Simulation summary

| crystal | space group | system | functional | net magnetization [μ_B/atom] |
|---|---|---|---|---|
| rhombohedral La2CoRhO6 | R-3, no. 148 | - | DFT-PBEsol | 0.40 |
| BaMnFeP2 | - | (100)-cut slab, around 8 Å in thickness | DFT-PBEsol | 0.63 |